Simulation summary

Compound, Space group, Method, Remark, Formation energy from the elements [eV atom⁻¹]
Cs4RhO4, C2/m, MACE-MPA-0 (machine-learned potential), -, -1.19
ordered Na2AlScTe2.5Se1.5, No. 8, PET-OMat-S (machine-learned potential), -, -1.01
AlCuTi, No. 187, r2SCAN meta-GGA, -, -0.32
BaCaNi, No. 11, DFT (PBEsol), -, -0.06
Ag4ZnCdAl2Te8, C2, r2SCAN meta-GGA, -, -0.33
Au5Ni, No. 12, DFT (PBEsol), -, 0.05
B2Fe2OsZr, No. 65, MACE-MPA-0 (machine-learned potential), -, -0.45
Al2GaLaPd, No. 44, r2SCAN+SOC, -, -0.75
GaIr2Zn, No. 123, TM, doubtful: it includes the strain energy of another functional's geometry, -0.39
O8Pb5Sn, No. 10, SevenNet-0 (machine-learned potential), -, -1.21
Mg2Y3In, P4/mmm, DFT (PBEsol), -, -0.27
Sc4RhAu2Ag, R-3m, r2SCAN+SOC, doubtful: it includes the strain energy of another functional's geometry, -0.79
Cs2K2HgSb2, R-3m, PBEsol+D3(BJ), doubtful: it includes the strain energy of another functional's geometry, -0.39
ordered MgHf1.5Zr0.5In, No. 69, PET-OMat-S (machine-learned potential), -, -0.08
ordered Sr0.5Ca0.5InAlSe4, No. 89, DFT (PBEsol), -, -1.09
B4GaGeMn10, No. 97, SCAN+rVV10, doubtful: it includes the strain energy of another functional's geometry, -0.28